Pt7PdS8 [P-4], temperature: 300 | r2SCAN meta-GGA | c-axis phonon thermal conductivity κph at room temperature (Boltzmann transport equation, r²SCAN meta-GGA) 25.15 W/m·K | lattice thermal conductivity enhancement on isotopic purification at room temperature (r2SCAN) 8.3 %
Mo6W [R-3m], (11-20)-oriented surface | r2SCAN+D4 | surface energy γ 3.36 J/m²